Computed values

When tetragonal Co-Cu compound Co2Cu [I4/mmm] is calculated with SevenNet-0 (machine-learned potential), the lowest optical phonon at the zone centre (negative if imaginary) is 122.0 cm⁻¹.
We ran MACE-MPA-0 (machine-learned potential) on Fe9PtPd2 [P4/mmm] and found that its lowest optical phonon at the zone centre (negative if imaginary) is 70.38 cm⁻¹.
When an isolated sheet of WTeSe (ε_biax = +0.75% in plane) is calculated with Stillinger-Weber (force field), the lowest optical phonon at the zone centre (negative if imaginary) is 96.07 cm⁻¹.
When tetragonal yttrium rhodium silicide (YRh2Si2) [I4/mmm] (at 2 GPa) is calculated with GGA-PBEsol, the lowest optical phonon at the zone centre (negative if imaginary) is 142.0 cm⁻¹.
We ran SevenNet-l3i5 (machine-learned potential) on cubic Pb2FeTeO6 [Fm-3m] and found that its lowest optical phonon at the zone centre (negative if imaginary) is -166.2 cm⁻¹.
When 2H-CuAlO2 [P63/mmc] is calculated with r²SCAN, the lowest optical phonon at the zone centre (negative if imaginary) is 76.72 cm⁻¹.
When tetragonal Ni-Ru compound NiRu [P4/mmm] (in the unit cell of NiFe) is calculated with r²SCAN, the lowest optical phonon at the zone centre (negative if imaginary) is 218.8 cm⁻¹.
When double perovskite MgPb2TeO6 [Fm-3m] (under biaxial strain of -0.5% in the (001) plane) is calculated with CHGNet 0.3.0 (machine-learned potential), the lowest optical phonon at the zone centre (negative if imaginary) is -156.6 cm⁻¹.
When monoclinic Ge4SSe2Te [Pm] is calculated with rev-vdW-DF2, the lowest optical phonon at the zone centre (negative if imaginary) is 32.11 cm⁻¹.
We ran GGA-PBE on rhombohedral Al2PAs [R3m] and found that its lowest optical phonon at the zone centre (negative if imaginary) is 90.37 cm⁻¹ and its mean electronic relative permittivity is 8.762.
When hcp Hf [P63/mmc] is calculated with GGA-PBE, the lowest optical phonon at the zone centre (negative if imaginary) is 78.25 cm⁻¹.
When orthorhombic Pd2GeSi [Pmm2] is calculated with PET-OMat-S (machine-learned potential), the lowest optical phonon at the zone centre (negative if imaginary) is 54.43 cm⁻¹.
We ran SevenNet-0 (machine-learned potential) on trigonal molybdenum cobalt nickel silicide (MoCoNiSi6) [P3m1] and found that its lowest optical phonon at the zone centre (negative if imaginary) is 83.16 cm⁻¹.
We ran MACE-MPA-0 (machine-learned potential) on rhombohedral calcium tungsten oxide (Ca3W2O9) [R-3c] and found that its lowest optical phonon at the zone centre (negative if imaginary) is -114.3 cm⁻¹.
We ran PET-MAD-S 1.6 (machine-learned potential) on rhombohedral magnesium zinc selenide (MgZnSe2) [R3m] and found that its lowest optical phonon at the zone centre (negative if imaginary) is 56.17 cm⁻¹.
We ran GGA-PBEsol on trigonal potassium silver chloride (K2AgCl3) [P-3m1] and found that its lowest optical phonon at the zone centre (negative if imaginary) is 55.74 cm⁻¹, its mean electronic relative permittivity is 3.032, its long-wavelength refractive index (mean over directions) is 1.741 and its birefringence (extraordinary less ordinary index) is -0.089.
We ran SevenNet-0 (machine-learned potential) on La2Ge [P63/mmc] and found that its lowest optical phonon at the zone centre (negative if imaginary) is -25.77 cm⁻¹.
We ran PET-OMAD-S+D3(BJ) (machine-learned potential) on tetragonal indium gallium antimonide (InGa2Sb3) [I-4m2] ((100) in-plane biaxial strain of +2.4%, no out-of-plane cell relaxation) and found that its lowest optical phonon at the zone centre (negative if imaginary) is 42.99 cm⁻¹.
When a sheet of SnS2 is calculated with r²SCAN, the lowest optical phonon at the zone centre (negative if imaginary) is 200.5 cm⁻¹.
We ran MACE-MPA-0 (machine-learned potential) on 2H-CuInO2 [P63/mmc] and found that its lowest optical phonon at the zone centre (negative if imaginary) is 32.99 cm⁻¹.
When rock-salt TlBr (+2.4% uniaxial deformation along [001], cell otherwise fixed) is calculated with GGA-PBE, the lowest optical phonon at the zone centre (negative if imaginary) is 30.20 cm⁻¹ and the mean electronic relative permittivity is 4.479. Experiment gives unstrained TlBr (cubic, Pm-3m) an electronic permittivity of 5.34.
We ran SevenNet-l3i5 (machine-learned potential) on monoclinic Al-Rh-Cu compound AlRhCu2 [P2/m] (in the unit cell of AlAgCu2) and found that its lowest optical phonon at the zone centre (negative if imaginary) is 65.94 cm⁻¹.
When gray antimony (Sb) (under biaxial strain of +3.6% in the (0001) plane) is calculated with GGA-PBE, the lowest optical phonon at the zone centre (negative if imaginary) is 71.36 cm⁻¹.
We ran SevenNet-l3i5 (machine-learned potential) on trigonal Cr4TiCN4 [P3m1] and found that its lowest optical phonon at the zone centre (negative if imaginary) is 97.86 cm⁻¹.